formula & space group & system & experiment & theory & remark & result \\
\hline
chalcopyrite zinc silicon diphosphide & - & - & band gap = 2.07 eV (chalcopyrite, 298 K, pseudodirect, possibly indirect) & GLLB-SC & - & calculated largest energy gap near the Fermi level 2.233 eV; calculated electronic gap between occupied and empty levels 2.233 eV \\
Ag2AlAsS4 & P1 & Ge dopant on an As site, substitution level 1/4 & - & PBEsol+D3(BJ) & doubtful: the moment doesn't fit the electron count, so bands are partly filled on this k-mesh & calculated largest energy gap near the Fermi level 0.438 eV; calculated electronic gap between occupied and empty levels 0.000 eV \\
ordered Sn0.2Ge0.8S0.2Se0.8 & R3m & Pb dopant on a Sn site, substitution level 1/4 & - & hybrid DFT (HSE06) & doubtful: the k-points may have missed a band edge, or a crossing of bands & calculated largest energy gap near the Fermi level 0.624 eV; calculated electronic gap between occupied and empty levels 0.624 eV \\
Li3RuO4 & P2/c & - & - & GW (G0W0@r2SCAN) & - & calculated largest energy gap near the Fermi level 2.562 eV; calculated electronic gap between occupied and empty levels 2.562 eV \\
MgZn5SSe5 & Cm & - & - & evGW0@r2SCAN & - & calculated largest energy gap near the Fermi level 2.927 eV; calculated electronic gap between occupied and empty levels 2.927 eV \\
Mg7ZnO8 & P4/mmm & neutral O vacancy (site 3 of 4), 32-atom cell & - & MN15 & - & calculated largest energy gap near the Fermi level 4.104 eV; calculated electronic gap between occupied and empty levels 4.104 eV \\
In5GaP5As & Pmm2 & neutral P vacancy (site 4 of 5), 24-atom cell & - & hybrid DFT (HSE06) & doubtful: the run may have ended in a false, metastable or unconverged electronic or spin state & calculated largest energy gap near the Fermi level 0.682 eV; net spin magnetisation per cell 0.250 μ_B; highest spin moment of any atom 0.042 μ_B \\
hafnium trisulphide & P21/m & - & optical gap = 2.8 eV (ZrSe3 type, optical absorption) & HSE06+D3(BJ) & - & calculated largest energy gap near the Fermi level 1.873 eV; calculated electronic gap between occupied and empty levels 1.873 eV \\
KBaSb & P31m & - & - & DD-r2SCANH & - & calculated largest energy gap near the Fermi level 1.581 eV; calculated electronic gap between occupied and empty levels 1.581 eV \\
cinnabar cadmium(II) telluride & - & - & CdTe (phase not stated): band gap = 1.44 eV (298 K, one of two polymorphs) & r2SCAN0 & - & calculated largest energy gap near the Fermi level 1.870 eV; calculated electronic gap between occupied and empty levels 1.870 eV \\
ZrPtSSe3 & Pm & - & - & HSE06+D3(BJ) & - & calculated largest energy gap near the Fermi level 0.786 eV; calculated electronic gap between occupied and empty levels 0.786 eV \\
CuFeBr3I & P1 & Se substituting for Br (site 2 of 3), 1 in 12 & - & r2SCANh & doubtful & calculated largest energy gap near the Fermi level 0.912 eV; calculated electronic gap between occupied and empty levels 0.912 eV; net spin magnetisation per cell 1 μ_B \\